First-principles data

Calculations on trigonal ordered Al0.125Ga0.875N (P3m1) with TM (remark: doubtful: it includes the strain energy of another functional's geometry) yield an enthalpy of mixing ΔH_mix from the P63mc end members AlN and GaN of 0.723 meV per atom.